Calculated properties

Q: What does r2SCAN+rVV10 give for monoclinic magnesium metagermanate (111̄) with a trigonal platinum diselenide (0001) overlayer (remark: this method failed a lab check: work of separation)?
A: The work of separation is 0.31 J/m².

Task: estimate the r2SCAN with HSE06 band edges result for a Ru₂B₃/aluminum arsenide (110) Schottky contact (remark: this method failed its lab check).
Answer: Schottky barrier Φn 0.66 eV and Schottky barrier Φp 1.33 eV

Task: estimate the r2SCAN+rVV10 result for tetragonal magnesium fluoride (100) with a rhombohedral Ca₂AsI(101̄4) overlayer.
Answer: work of separation 0.86 J/m², shortest distance across the interface 2.28 Å and dipole-induced potential shift at the interface -0.98 eV

Task: estimate the r2SCAN+rVV10 result for monoclinic boron carbide (010) with a tetragonal Rb₂CaH₄(001) overlayer.
Answer: work of separation 0.73 J/m², shortest distance across the interface 1.23 Å and dipole-induced potential shift at the interface -2.94 eV